First-principles data

r²SCAN+rVV10 predicts that Mg1 Sb2 Te4 (space group R-3m, #166) has a formation energy of -0.37 eV per atom.
r2SCAN predicts that Mg1 Os4 Sc5 (space group R-3m, #166) has a formation energy of -0.35 eV per atom.
r2SCAN gives Pd3TiO8 (space group Pm) a formation energy of -1.14 eV per atom.
HSE06 gives Ca1 La2 O9 Ti2 Zn1 (space group P2_1/c, #14) a formation energy of -3.16 eV per atom.
PBEsol predicts that Al4 Li1 Pt2 (space group R-3m, #166) has a formation energy of -0.87 eV per atom.
r2SCAN predicts that ordered Sn0.5Ge0.5Te (space group R3m, #160) has a formation energy of -0.14 eV per atom.
r2SCAN gives Zr5Pt2Pb (space group Cmcm) a formation energy of -0.66 eV per atom.
r2SCAN predicts that CaZnSbH (space group R-3m) has a formation energy of -0.54 eV per atom.
r²SCAN+U predicts that Nb3 O8 V3 (space group Pmn2_1, #31) has a formation energy of -2.47 eV per atom.
r²SCAN+U predicts that Cu1 O5 Pd4 (space group C2/c, #15) has a formation energy of -0.70 eV per atom.
r2SCAN predicts that ordered Zr0.5Ti0.5Os (space group Fm-3m, #225) has a formation energy of -0.65 eV per atom.
r2SCAN predicts that Si3P4 (space group P21/m) has a formation energy of -0.12 eV per atom.
HSE06+D3 predicts that zinc-blende InAs (space group F-43m) has a formation energy of -0.29 eV per atom. When InAs (F-43m) is measured, the formation enthalpy is -58.6 kJ/mol (298 K).
r2SCAN predicts that metallic lead (Pb) (space group P6_3/mmc, #194) has a formation energy of 0.01 eV per atom.
r²SCAN+rVV10 gives titanium(IV) pyrophosphate (TiP2O7) (space group Pba2, #32) a formation energy of -2.61 eV per atom.
r2SCAN gives Nd3 O14 Pb1 Sn3 Ta1 (space group P3_121, #152) a formation energy of -2.71 eV per atom.
r2SCAN predicts that In1 Mg4 (space group I4/m, #87) has a formation energy of -0.07 eV per atom.
r2SCAN predicts that Hg1 Te6 (space group C2, #5) has a formation energy of -0.04 eV per atom.
r²SCAN+rVV10 gives Cs1 Ga1 S4 Sn1 (space group P2/c, #13) a formation energy of -0.91 eV per atom.
r²SCAN+U predicts that Be4 Cu1 F1 O4 (space group P-3m1, #164) has a formation energy of -2.74 eV per atom.
HSE06 gives LiOsAlH6 (space group R3) a formation energy of -0.27 eV per atom.
r2SCAN gives Al1 Ca2 O6 Sb1 (space group P2_1/c, #14) a formation energy of -2.80 eV per atom.
r2SCAN gives I1 O6 Si3 (space group C2/m, #12) a formation energy of -2.69 eV per atom.
r2SCAN predicts that Co2BeSi (space group Fm-3m) has a formation energy of -0.49 eV per atom.
r²SCAN+rVV10 gives In1 Mo3 Re3 Te8 (space group R3, #146) a formation energy of -0.19 eV per atom.
HSE06+D3 gives Zn(NO2)F3 (space group P63/m) a formation energy of -1.22 eV per atom.
r2SCAN predicts that K2Au2Zn (space group I4/mmm) has a formation energy of -0.17 eV per atom.
r2SCAN gives B6 Y2 Zr1 (space group P6/mmm, #191) a formation energy of -0.78 eV per atom.
r2SCAN predicts that Cu2 Te4 Ti1 Zn1 (space group P-42m, #111) has a formation energy of -0.52 eV per atom.
r²SCAN+rVV10 predicts that In1 La1 Pb1 Te3 (space group Imm2, #44) has a formation energy of -0.97 eV per atom.
r2SCAN gives Hf5 Lu2 N8 (space group I4/mmm, #139) a formation energy of -1.89 eV per atom.
r²SCAN+U gives Fe1 Mg1 O4 Rh1 (space group Imma, #74) a formation energy of -1.86 eV per atom.